With r²SCAN, we obtain for GeNb₂O₇ (C2/c) a calculated direct band gap of 3.13 eV. Calculations on half-Heusler UPtSn with HSE yield a calculated direct band gap of 1.06 eV. With HSE, we obtain for Sr₂BiO₃I (P2₁/m) a calculated direct band gap of 4.30 eV. Measurements on Ag2Se (P212121) find a band gap of 0.07 eV (approximate). Calculations on silver selenide (Ag₂Se) (Cmcm) (ISPIN = 1) with r²SCAN yield a calculated direct band gap of 0.92 eV. As measured, NbS3 (P-1) has a density of 4.143 g/cm³ (distorted ZrSe3 type). As measured, NbS3 (type II, P21/m) has a band gap of 0.38 eV (Peierls gap 2Δ of the charge-density-wave state). With HSEsol, we obtain for niobium trisulfide-I a calculated direct band gap of 1.40 eV, a crystal density of 4.08 g cm⁻³ and an energy relative to competing phases of -13 meV atom⁻¹. With HSE, we obtain for LiNdSe₂ (I4₁/amd) (remark: 4f levels left out) a calculated direct band gap of 2.24 eV. Calculations on TlSO₃F (R-3m) with HSE yield a calculated direct band gap of 5.99 eV. With r2SCAN+U, we obtain for BaSrVO₄ (Cc) a calculated direct band gap of 1.18 eV. Calculations on NbReO₆ (C2/m) (ISPIN = 1) with r²SCAN yield a calculated direct band gap of 2.76 eV. With HSE, we obtain for NaMgP (P-62m) a calculated direct band gap of 1.00 eV. With HSE, we obtain for Cu₂MoO₅ (Cm) a calculated direct band gap of 2.98 eV. With HSE06+D3, we obtain for BeIF (P2₁/c) a calculated direct band gap of 6.03 eV, a crystal density of 3.59 g cm⁻³ and an energy relative to competing phases of 44 meV atom⁻¹. With HSE, we obtain for LiGaSi₂O₆ clinopyroxene (C2/c) a calculated direct band gap of 6.67 eV. With HSEsol, we obtain for CsAuSe (Cmcm) a calculated direct band gap of 2.74 eV, a crystal density of 6.37 g cm⁻³ and an energy relative to competing phases of -24 meV atom⁻¹. Calculations on strontium selenite (SrSeO₃) (Pnma) with HSE yield a calculated direct band gap of 5.42 eV. With r2SCAN+rVV10, we obtain for Li₂TcBr₆ (C2/m) a calculated direct band gap of 1.75 eV. Calculations on C₁₀S₄Cl₄ (P-1) with HSE yield a calculated direct band gap of 2.41 eV. Calculations on Cs₂AuInF₆ (Fm-3m) with r²SCAN yield a calculated direct band gap of 1.14 eV. With r2SCAN+rVV10, we obtain for RbMn2CuSb2 (I4/mmm) a calculated direct band gap of 0.79 eV. Calculations on AgTaI6 (C2221) with HSE yield a calculated direct band gap of 1.50 eV. Calculations on Ru2HfSi (Fm-3m) with HSE yield a calculated direct band gap of 0.91 eV. With r2SCANh, we obtain for Sr₂HfZrO₆ (Fm-3m) a calculated direct band gap of 4.97 eV, a crystal density of 6.40 g cm⁻³ and an energy relative to competing phases of 44 meV atom⁻¹. With HSE, we obtain for NaAuTe (R-3c) a calculated direct band gap of 2.13 eV. Calculations on tin thiohypodiphosphate (Sn₂P₂S₆) (R-3) with rev-vdW-DF2 yield a calculated direct band gap of 1.33 eV.